Simulation summary

According to r²SCAN, SrGaO(BO3) (space group Pccn) has a Sr RMS displacement per axis at 298 K of 0.093 angstrom, a Ga RMS displacement per axis at 298 K of 0.085 angstrom, a B RMS displacement per axis at 298 K of 0.095 angstrom and an O RMS displacement per axis at 298 K of 0.111 angstrom.
According to r²SCAN, α-KYW2O8 has a K RMS displacement per axis at 298 K of 0.122 angstrom, an Y RMS displacement per axis at 298 K of 0.071 angstrom, a W RMS displacement per axis at 298 K of 0.064 angstrom and an O RMS displacement per axis at 298 K of 0.090 angstrom.
At the r²SCAN level, ScCuSi (scandium copper silicide) (space group P-62m) shows a Sc RMS displacement per axis at 298 K of 0.072 angstrom, a Cu RMS displacement per axis at 298 K of 0.082 angstrom and a Si RMS displacement per axis at 298 K of 0.071 angstrom.
At the r²SCAN level, scheelite-type EuVO4 shows a Eu RMS displacement per axis at 298 K of 0.069 angstrom, a V RMS displacement per axis at 298 K of 0.065 angstrom and an O RMS displacement per axis at 298 K of 0.087 angstrom.
At the r²SCAN level, the Y-Cu-In compound Y2Cu2In (space group P4/mbm) shows an Y RMS displacement per axis at 298 K of 0.093 angstrom, a Cu RMS displacement per axis at 298 K of 0.103 angstrom and an In RMS displacement per axis at 298 K of 0.104 angstrom.
According to r2SCAN+U, BiNi2ScO6 (bismuth nickel scandium oxide) (space group R3) has a Bi RMS displacement per axis at 298 K of 0.057 angstrom, a Ni RMS displacement per axis at 298 K of 0.066 angstrom, a Sc RMS displacement per axis at 298 K of 0.066 angstrom and an O RMS displacement per axis at 298 K of 0.074 angstrom.
According to r2SCAN+U, MnVO(PO4) (space group P-1) has a Mn RMS displacement per axis at 298 K of 0.083 angstrom, a V RMS displacement per axis at 298 K of 0.066 angstrom, a P RMS displacement per axis at 298 K of 0.063 angstrom and an O RMS displacement per axis at 298 K of 0.082 angstrom.
According to r²SCAN, ZnPdGaO4 (zinc palladium gallium oxide) (space group C2/m) has a Zn RMS displacement per axis at 298 K of 0.078 angstrom, a Pd RMS displacement per axis at 298 K of 0.061 angstrom, a Ga RMS displacement per axis at 298 K of 0.071 angstrom and an O RMS displacement per axis at 298 K of 0.078 angstrom.
According to r2SCAN+U, Gd2Mo2O7 (gadolinium molybdenum oxide) (space group I41/a) has a Gd RMS displacement per axis at 298 K of 0.082 angstrom, a Mo RMS displacement per axis at 298 K of 0.055 angstrom and an O RMS displacement per axis at 298 K of 0.078 angstrom.
At the r2SCAN+U level, YFeW2O8 (yttrium iron tungsten oxide) (space group P-1) shows an Y RMS displacement per axis at 298 K of 0.074 angstrom, a Fe RMS displacement per axis at 298 K of 0.096 angstrom, a W RMS displacement per axis at 298 K of 0.065 angstrom and an O RMS displacement per axis at 298 K of 0.086 angstrom.
At the r²SCAN level, RuSbS (space group P21/c) shows a Ru RMS displacement per axis at 298 K of 0.052 angstrom, a Sb RMS displacement per axis at 298 K of 0.060 angstrom and a S RMS displacement per axis at 298 K of 0.062 angstrom.
At the r²SCAN level, BeCdSi2As4 (space group I-4) shows a Be RMS displacement per axis at 298 K of 0.102 angstrom, a Cd RMS displacement per axis at 298 K of 0.105 angstrom, a Si RMS displacement per axis at 298 K of 0.083 angstrom and an As RMS displacement per axis at 298 K of 0.084 angstrom.
At the r²SCAN level, NASICON-type NaZr2(PO4)3 shows a Na RMS displacement per axis at 298 K of 0.173 angstrom, a Zr RMS displacement per axis at 298 K of 0.068 angstrom, a P RMS displacement per axis at 298 K of 0.074 angstrom and an O RMS displacement per axis at 298 K of 0.111 angstrom.
According to r²SCAN, LaRhIrO6 (space group P-31c) has a La RMS displacement per axis at 298 K of 0.087 angstrom, a Rh RMS displacement per axis at 298 K of 0.071 angstrom, an Ir RMS displacement per axis at 298 K of 0.070 angstrom and an O RMS displacement per axis at 298 K of 0.096 angstrom.
At the r2SCAN+rVV10 level, MgGaAlTe4 (magnesium gallium aluminum telluride) (space group I-4) shows a Mg RMS displacement per axis at 298 K of 0.132 angstrom, a Ga RMS displacement per axis at 298 K of 0.123 angstrom, an Al RMS displacement per axis at 298 K of 0.115 angstrom and a Te RMS displacement per axis at 298 K of 0.118 angstrom.
According to r2SCAN+U, Ag2CuMnO4 (silver copper manganese oxide) (space group P2/m) has an Ag RMS displacement per axis at 298 K of 0.098 angstrom, a Cu RMS displacement per axis at 298 K of 0.080 angstrom, a Mn RMS displacement per axis at 298 K of 0.067 angstrom and an O RMS displacement per axis at 298 K of 0.083 angstrom.
According to r²SCAN, TbVO4 (space group I41/amd) has a Tb RMS displacement per axis at 298 K of 0.068 angstrom, a V RMS displacement per axis at 298 K of 0.066 angstrom and an O RMS displacement per axis at 298 K of 0.095 angstrom.
At the r²SCAN level, SrAlSiH (space group P3m1) shows a Sr RMS displacement per axis at 298 K of 0.095 angstrom, an Al RMS displacement per axis at 298 K of 0.086 angstrom, a Si RMS displacement per axis at 298 K of 0.090 angstrom and a H RMS displacement per axis at 298 K of 0.149 angstrom.
According to r²SCAN, CaCu3Ga2Sb2O12 (space group Pn-3) has a Ca RMS displacement per axis at 298 K of 0.085 angstrom, a Cu RMS displacement per axis at 298 K of 0.066 angstrom, a Ga RMS displacement per axis at 298 K of 0.058 angstrom, a Sb RMS displacement per axis at 298 K of 0.049 angstrom and an O RMS displacement per axis at 298 K of 0.073 angstrom.
According to r²SCAN, α-Gd2Mo3O12 has a Gd RMS displacement per axis at 298 K of 0.078 angstrom, a Mo RMS displacement per axis at 298 K of 0.089 angstrom and an O RMS displacement per axis at 298 K of 0.108 angstrom.
According to r2SCAN+U, Mn2SnO4 (manganese tin oxide) (space group Imma) has a Mn RMS displacement per axis at 298 K of 0.082 angstrom, a Sn RMS displacement per axis at 298 K of 0.064 angstrom and an O RMS displacement per axis at 298 K of 0.079 angstrom.
According to r²SCAN, Ba2CaB6O12 (space group R-3c) has a Ba RMS displacement per axis at 298 K of 0.101 angstrom, a Ca RMS displacement per axis at 298 K of 0.095 angstrom, a B RMS displacement per axis at 298 K of 0.101 angstrom and an O RMS displacement per axis at 298 K of 0.118 angstrom.
At the r²SCAN level, the La-Rh-Sn compound La2Rh3Sn5 (space group Ibam) shows a La RMS displacement per axis at 298 K of 0.093 angstrom, a Rh RMS displacement per axis at 298 K of 0.091 angstrom and a Sn RMS displacement per axis at 298 K of 0.087 angstrom.
At the r2SCAN+rVV10 level, hexagonal LiAl2(OH)6Cl shows a Li RMS displacement per axis at 298 K of 0.128 angstrom, an Al RMS displacement per axis at 298 K of 0.087 angstrom, an O RMS displacement per axis at 298 K of 0.097 angstrom, a H RMS displacement per axis at 298 K of 0.167 angstrom and a Cl RMS displacement per axis at 298 K of 0.156 angstrom.